Calculated properties

crystal; space group; method; volume [Å³ per atom]
O4 Si1 Sn1; I41/a, tetragonal; r2SCAN; 9.8